Relaxed structures from a DFT study of the reaction Et* + H* → C2H6 (ligand's removal by adsorbed hydrogen; following C2H6 → Et* + H*) on bare Cu(111)

They can include metastable forms and reference structures, such as a clean host or a free molecule. Learned potentials proposed many of the starting structures, and made any amorphous part.

A slab (C2Cu64H6), relaxed in r2SCAN+rVV10 with the first 32 atoms held:
72
Lattice="10.07 0 0 -5.035 8.7209 0 0 0 22.5" pbc="T T F"
Cu 0 1.454 6
Cu 2.518 1.454 6
Cu 5.035 1.454 6
Cu 7.553 1.454 6
Cu -1.259 3.634 6
Cu 1.259 3.634 6
Cu 3.776 3.634 6
Cu 6.294 3.634 6
Cu -2.517 5.814 6
Cu 0 5.814 6
Cu 2.517 5.814 6
Cu 5.035 5.814 6
Cu -3.776 7.994 6
Cu -1.259 7.994 6
Cu 1.259 7.994 6
Cu 3.776 7.994 6
Cu 1.259 0.727 8.056
Cu 3.776 0.727 8.056
Cu 6.294 0.727 8.056
Cu 8.811 0.727 8.056
Cu 0 2.907 8.056
Cu 2.517 2.907 8.056
Cu 5.035 2.907 8.056
Cu 7.552 2.907 8.056
Cu -1.259 5.087 8.056
Cu 1.259 5.087 8.056
Cu 3.776 5.087 8.056
Cu 6.294 5.087 8.056
Cu -2.518 7.267 8.056
Cu 0 7.267 8.056
Cu 2.518 7.267 8.056
Cu 5.035 7.267 8.056
Cu 2.513 -0.001 10.088
Cu 5.031 0.029 10.121
Cu 7.544 0.002 10.092
Cu 10.062 0.004 10.095
Cu -1.267 2.196 10.103
Cu 1.249 2.189 10.088
Cu 3.774 2.187 10.111
Cu 6.29 2.196 10.118
Cu -0.017 4.366 10.098
Cu 2.532 4.354 10.12
Cu 5.04 4.362 10.119
Cu 7.521 4.35 10.102
Cu -3.774 6.537 10.104
Cu -1.27 6.535 10.101
Cu 1.248 6.542 10.088
Cu 3.765 6.545 10.094
Cu 2.48 1.443 12.093
Cu 7.574 1.423 12.111
Cu -0.006 1.462 12.13
Cu 1.244 3.638 12.12
Cu 0.007 5.828 12.128
Cu 2.504 5.827 12.13
Cu 5.009 5.862 12.11
Cu -3.782 8 12.13
Cu -1.272 7.995 12.119
Cu 1.255 7.992 12.129
Cu 3.769 8.001 12.138
Cu 5.048 1.456 12.196
Cu -1.274 3.638 12.164
Cu 3.775 3.658 12.19
Cu -2.532 5.813 12.166
Cu 6.25 3.616 12.309
H -2.455 4.407 13.106
C 4.943 2.857 13.956
H 4.785 1.775 14.148
H 3.933 3.278 14.146
H 6.86 2.939 15.01
H 5.98 4.462 15.022
C 5.864 3.379 15.067
H 5.441 3.126 16.045

A slab (C2Cu64H6), relaxed in r2SCAN+rVV10 with the first 32 atoms held:
72
Lattice="10.07 0 0 -5.035 8.7209 0 0 0 22.5" pbc="T T F"
Cu 0 1.454 6
Cu 2.518 1.454 6
Cu 5.035 1.454 6
Cu 7.553 1.454 6
Cu -1.259 3.634 6
Cu 1.259 3.634 6
Cu 3.776 3.634 6
Cu 6.294 3.634 6
Cu -2.517 5.814 6
Cu 0 5.814 6
Cu 2.517 5.814 6
Cu 5.035 5.814 6
Cu -3.776 7.994 6
Cu -1.259 7.994 6
Cu 1.259 7.994 6
Cu 3.776 7.994 6
Cu 1.259 0.727 8.056
Cu 3.776 0.727 8.056
Cu 6.294 0.727 8.056
Cu 8.811 0.727 8.056
Cu 0 2.907 8.056
Cu 2.517 2.907 8.056
Cu 5.035 2.907 8.056
Cu 7.552 2.907 8.056
Cu -1.259 5.087 8.056
Cu 1.259 5.087 8.056
Cu 3.776 5.087 8.056
Cu 6.294 5.087 8.056
Cu -2.518 7.267 8.056
Cu 0 7.267 8.056
Cu 2.518 7.267 8.056
Cu 5.035 7.267 8.056
Cu 2.513 0.005 10.096
Cu 5.028 0.022 10.109
Cu 7.544 0.003 10.09
Cu 10.06 0.002 10.092
Cu -1.265 2.195 10.111
Cu 1.254 2.186 10.097
Cu 3.766 2.183 10.082
Cu 6.291 2.2 10.112
Cu -0.023 4.36 10.109
Cu 2.526 4.355 10.108
Cu 5.045 4.361 10.113
Cu 7.532 4.357 10.124
Cu -3.774 6.538 10.113
Cu -1.28 6.533 10.112
Cu 1.252 6.544 10.08
Cu 3.766 6.543 10.091
Cu 7.555 1.416 12.112
Cu -0.005 1.453 12.13
Cu 2.494 1.451 12.124
Cu 1.251 3.636 12.122
Cu 0.021 5.836 12.101
Cu 2.506 5.818 12.128
Cu 4.994 5.851 12.113
Cu -3.789 8.006 12.131
Cu -1.27 8.001 12.121
Cu 1.248 7.998 12.126
Cu 3.764 7.998 12.134
Cu 5.029 1.458 12.165
Cu -1.282 3.624 12.19
Cu 3.767 3.64 12.166
Cu -2.547 5.814 12.193
Cu 6.326 3.663 12.309
H 4.958 2.873 13.095
C -2.44 4.411 13.964
H -1.429 3.997 14.157
H -2.296 5.494 14.156
H 6.585 2.793 15.006
H 5.712 4.32 15.017
C 6.706 3.875 15.067
H 7.131 4.111 16.049

A slab (C2Cu64H6), relaxed in r2SCAN+rVV10 with the first 32 atoms held:
72
Lattice="10.07 0 0 -5.035 8.7209 0 0 0 22.5" pbc="T T F"
Cu 0 1.454 6
Cu 2.518 1.454 6
Cu 5.035 1.454 6
Cu 7.553 1.454 6
Cu -1.259 3.634 6
Cu 1.259 3.634 6
Cu 3.776 3.634 6
Cu 6.294 3.634 6
Cu -2.517 5.814 6
Cu 0 5.814 6
Cu 2.517 5.814 6
Cu 5.035 5.814 6
Cu -3.776 7.994 6
Cu -1.259 7.994 6
Cu 1.259 7.994 6
Cu 3.776 7.994 6
Cu 1.259 0.727 8.056
Cu 3.776 0.727 8.056
Cu 6.294 0.727 8.056
Cu 8.811 0.727 8.056
Cu 0 2.907 8.056
Cu 2.517 2.907 8.056
Cu 5.035 2.907 8.056
Cu 7.552 2.907 8.056
Cu -1.259 5.087 8.056
Cu 1.259 5.087 8.056
Cu 3.776 5.087 8.056
Cu 6.294 5.087 8.056
Cu -2.518 7.267 8.056
Cu 0 7.267 8.056
Cu 2.518 7.267 8.056
Cu 5.035 7.267 8.056
Cu 2.515 0.001 10.095
Cu 5.034 0.03 10.122
Cu 7.541 0.005 10.092
Cu 10.066 0.001 10.097
Cu 1.253 2.188 10.092
Cu 3.782 2.178 10.109
Cu 6.287 2.203 10.125
Cu 8.802 2.184 10.096
Cu 7.524 4.349 10.125
Cu -0.009 4.371 10.087
Cu 2.511 4.368 10.091
Cu 5.037 4.359 10.105
Cu -1.282 6.534 10.11
Cu 1.248 6.547 10.083
Cu 3.786 6.535 10.112
Cu 6.289 6.547 10.084
Cu 7.572 1.445 12.115
Cu 0.001 1.458 12.129
Cu 2.501 1.456 12.117
Cu -1.235 3.636 12.107
Cu 1.247 3.642 12.13
Cu 3.72 3.653 12.101
Cu -0.008 5.821 12.126
Cu 2.509 5.822 12.128
Cu -3.779 8.019 12.124
Cu -1.263 8.001 12.12
Cu 1.261 7.977 12.116
Cu 3.772 7.999 12.126
Cu 5.055 1.478 12.227
Cu -2.525 5.812 12.172
Cu 5.031 5.834 12.165
Cu 6.258 3.598 12.338
H 6.295 5.185 13.121
C 5.679 2.444 14.072
H 5.028 1.559 14.225
H 7.536 1.382 14.544
H 5.089 3.274 14.471
H 7.613 3.116 14.84
C 6.955 2.246 14.89
H 6.714 2.069 15.945

A slab (C2Cu64H6), relaxed in r2SCAN+rVV10 with the first 32 atoms held:
72
Lattice="10.07 0 0 -5.035 8.7209 0 0 0 22.5" pbc="T T F"
Cu 0 1.454 6
Cu 2.518 1.454 6
Cu 5.035 1.454 6
Cu 7.552 1.454 6
Cu -1.259 3.634 6
Cu 1.259 3.634 6
Cu 3.776 3.634 6
Cu 6.294 3.634 6
Cu -2.518 5.814 6
Cu 0 5.814 6
Cu 2.518 5.814 6
Cu 5.035 5.814 6
Cu -3.776 7.994 6
Cu -1.259 7.994 6
Cu 1.259 7.994 6
Cu 3.776 7.994 6
Cu 1.259 0.727 8.056
Cu 3.776 0.727 8.056
Cu 6.294 0.727 8.056
Cu 8.811 0.727 8.056
Cu 0 2.907 8.056
Cu 2.518 2.907 8.056
Cu 5.035 2.907 8.056
Cu 7.552 2.907 8.056
Cu -1.259 5.087 8.056
Cu 1.259 5.087 8.056
Cu 3.776 5.087 8.056
Cu 6.294 5.087 8.056
Cu -2.518 7.267 8.056
Cu 0 7.267 8.056
Cu 2.518 7.267 8.056
Cu 5.035 7.267 8.056
Cu 2.51 0.008 10.089
Cu 5.051 0.002 10.139
Cu 7.543 0.014 10.114
Cu 1.255 2.182 10.085
Cu 3.777 2.177 10.103
Cu 6.283 2.184 10.069
Cu 8.797 2.183 10.105
Cu 5.034 4.35 10.106
Cu -0.006 4.361 10.088
Cu 2.511 4.387 10.119
Cu 7.538 4.358 10.114
Cu -3.781 6.549 10.091
Cu -1.268 6.55 10.087
Cu 1.255 6.549 10.105
Cu 3.77 6.544 10.097
Cu 5.003 8.709 10.131
Cu -0.009 1.461 12.117
Cu 2.507 1.457 12.126
Cu 7.54 1.505 12.149
Cu 1.249 3.636 12.125
Cu 3.752 3.644 12.123
Cu -1.244 3.653 12.134
Cu -2.525 5.824 12.136
Cu -0.034 5.81 12.098
Cu 5.061 5.802 12.099
Cu -3.784 7.999 12.121
Cu -1.273 8.004 12.126
Cu 5.025 1.475 12.178
Cu 6.285 3.638 12.191
Cu 2.527 5.819 12.191
Cu 1.259 7.994 12.195
Cu 3.733 7.981 12.211
H 6.292 2.175 13.131
C 2.508 7.307 13.926
H 2.419 6.236 14.194
H 1.513 7.714 14.193
H 8.632 0.306 14.741
H 4.545 7.541 14.717
C 3.54 7.944 14.87
H 3.264 7.748 15.913
